Simulation summary

| formula | space group | case | method | result | measured |
|---|---|---|---|---|---|
| NbPtNi | Imm2 | - | PET-OMat-S (machine-learned potential) | minimum optical phonon frequency ω_min at the Γ point (imaginary modes negative) 129.5 cm-1 | - |
| ordered Hf0.5Ti0.5O2 | P-4m2 | using the HfZrO4 cell parameters | MACE-MPA-0 (machine-learned potential) | minimum optical phonon frequency ω_min at the Γ point (imaginary modes negative) -158.1 cm-1 | - |
| Re2SeMoO12 | P4mm | - | DFT-PBEsol | minimum optical phonon frequency ω_min at the Γ point (imaginary modes negative) -212.4 cm-1 | - |
| L12 Ni3Mn | - | - | DFT-PBEsol | minimum optical phonon frequency ω_min at the Γ point (imaginary modes negative) 221.1 cm-1 | - |
| ordered Si0.375Ge0.625 | P-43m | - | rSCAN | minimum optical phonon frequency ω_min at the Γ point (imaginary modes negative) 95.88 cm-1 | - |
| GaAl2N2As | P3m1 | - | DFT-PBE | minimum optical phonon frequency ω_min at the Γ point (imaginary modes negative) 83.49 cm-1 | - |
| Te8Se | C2 | - | DFT (LDA) | minimum optical phonon frequency ω_min at the Γ point (imaginary modes negative) 34.99 cm-1 | - |
| hafnium niobium oxide HfNbO4 | Pc | - | SevenNet-l3i5 (machine-learned potential) | minimum optical phonon frequency ω_min at the Γ point (imaginary modes negative) 82.44 cm-1 | - |
| Si5C3 | P-43m | - | Tersoff (force field) | minimum optical phonon frequency ω_min at the Γ point (imaginary modes negative) 410.0 cm-1 | - |
| A-type La2O3 | - | - | DFT-PBEsol | minimum optical phonon frequency ω_min at the Γ point (imaginary modes negative) 103.9 cm-1; ⟨ε_∞⟩ 4.871 | electronic permittivity = 4 (from refractive index squared) |
| ordered Cd0.5Zn0.5S0.5Se0.5 | P3m1 | pressure: 6 GPa | DFT (LDA) | minimum optical phonon frequency ω_min at the Γ point (imaginary modes negative) 29.72 cm-1 | - |
| ordered Hf0.5Zr0.5O2 | P-4m2 | - | DFT-PBE | minimum optical phonon frequency ω_min at the Γ point (imaginary modes negative) 62.54 cm-1 | - |
| YNbO4 | P2/c | +1% biaxial strain in the (010) plane | DFT-PBEsol | minimum optical phonon frequency ω_min at the Γ point (imaginary modes negative) 142.8 cm-1; ⟨ε_∞⟩ 4.984; directionally averaged long-wavelength refractive index 2.233 | - |
| ordered Al0.5Ga0.5N | P3m1 | - | DFT-r2SCAN | minimum optical phonon frequency ω_min at the Γ point (imaginary modes negative) 191.3 cm-1 | - |
| vanadium fluoride VF2 | P42/mnm | - | PBE+U | minimum optical phonon frequency ω_min at the Γ point (imaginary modes negative) 20.03 cm-1 | - |
| WMo2 | P-3m1 | +1.2% uniaxial strain along [0001] | PET-OMAD-S (machine-learned potential) | minimum optical phonon frequency ω_min at the Γ point (imaginary modes negative) 175.8 cm-1 | - |